Computed values

SevenNet-l3i5+D3(BJ) (machine-learned potential) predicts that BeOsSi (I4mm, no. 107) has a lowest optical-branch frequency at the BZ center (negative for an imaginary mode) of 270.4 1/cm. PBEsol predicts that InAl2 (P-3m1, no. 164) (under biaxial strain of -3% in the (0001) plane, other dimensions fixed) has a lowest optical-branch frequency at the BZ center (negative for an imaginary mode) of 45.84 1/cm. PET-OMat-S (machine-learned potential) gives Zn2P2O7 (P21/c, no. 14) a lowest optical-branch frequency at the BZ center (negative for an imaginary mode) of 70.49 1/cm. MACE-MPA-0 (machine-learned potential) gives KCu2AsO4 (I222) a lowest optical-branch frequency at the BZ center (negative for an imaginary mode) of 61.21 1/cm. PBEsol predicts that Nb6WPd (I4/mmm, no. 139) has a lowest optical-branch frequency at the BZ center (negative for an imaginary mode) of 116.8 1/cm. MACE-MPA-0 (machine-learned potential) predicts that Cd3Be3SSe5 (Cm, no. 8) has a lowest optical-branch frequency at the BZ center (negative for an imaginary mode) of 34.31 1/cm. PBEsol gives WCo4Al5 (P4/mmm, no. 123) a lowest optical-branch frequency at the BZ center (negative for an imaginary mode) of 81.99 1/cm. PET-OMat-S (machine-learned potential) predicts that La2VNiO6 (R-3, no. 148) (remark: not the ground state) has a lowest optical-branch frequency at the BZ center (negative for an imaginary mode) of 45.86 1/cm. PBEsol predicts that PbMgSeTe (Pmn21, no. 31) has a lowest optical-branch frequency at the BZ center (negative for an imaginary mode) of 26.43 1/cm. PET-MAD-S 1.6 (machine-learned potential) predicts that Al3B2N3As2 (R3m) has a lowest optical-branch frequency at the BZ center (negative for an imaginary mode) of 48.51 1/cm. MACE-MPA-0 (machine-learned potential) predicts that Hf2NbNi4Ge4 (Immm, no. 71) has a lowest optical-branch frequency at the BZ center (negative for an imaginary mode) of 74.59 1/cm. SevenNet-l3i5 (machine-learned potential) gives Mg3WNi12 (P4/mmm) a lowest optical-branch frequency at the BZ center (negative for an imaginary mode) of 62.18 1/cm. PET-OMat-S (machine-learned potential) predicts that TaMoW6 (Cmmm, no. 65) has a lowest optical-branch frequency at the BZ center (negative for an imaginary mode) of 129.7 1/cm. MACE-MPA-0 (machine-learned potential) predicts that YSc3InN5 (Imm2) has a lowest optical-branch frequency at the BZ center (negative for an imaginary mode) of 100.6 1/cm. PET-OMat-S (machine-learned potential) predicts that Ba2Mo3O8 (C2/m) has a lowest optical-branch frequency at the BZ center (negative for an imaginary mode) of -452.0 1/cm. SevenNet-0 (machine-learned potential) predicts that Mn2IrCo2PtAl2 (P-4m2, no. 115) has a lowest optical-branch frequency at the BZ center (negative for an imaginary mode) of 53.22 1/cm.